We ran rev-vdW-DF2 on Mo(CH3C(CH2)(CH3)N)((CH3)3CN)(N(CH3)2)2 adsorbed on Si-terminated hexagonal MoSi2(10-11) (remark: some starts fell apart, so it may be short-lived) and found that its net Bader charge on the adsorbate is -2.51 e, its work function change on adsorption (one adsorbate per 1.78 nm²) is -1.38 eV and its highest harmonic wavenumber of the adsorbate is 3098 cm-1.
When W-doped InGaZnO4 (R3m, 25% of In sites substituted, 3.1×10²¹ cm⁻³) (periodically doped crystal, Ga and Zn segregated by layer, neutral dopants, cell held at the pristine r2SCAN size and shape, no spin-orbit interaction) is calculated with DFT (r2SCAN) (remark: the same calculation in HSE06 missed its lab check; dopant states pin the Fermi level, so the carrier count is an estimate), the calculated change in the band gap on doping (between the host-like band edges) is 0.125 eV.